First-principles data

gaseous Zr(OMe)4(NCMe)⁺ (doublet, cation of: (acetonitrile)tetramethoxozirconium) was studied in ωB97X-D3(BJ), where its Zr Hirshfeld charge equals 0.83 e, its algebraically smallest sum of Hirshfeld atomic charges over one CH₃O ligand equals -0.15 e, its highest Hirshfeld charge on a methoxy ligand equals 0.27 e, its ligand charge (Hirshfeld), acetonitrile equals 0.34 e, its Hirshfeld ρ_s(Zr) equals 0.00 and its min. Hirshfeld spin population of one OCH3 group equals 0.00.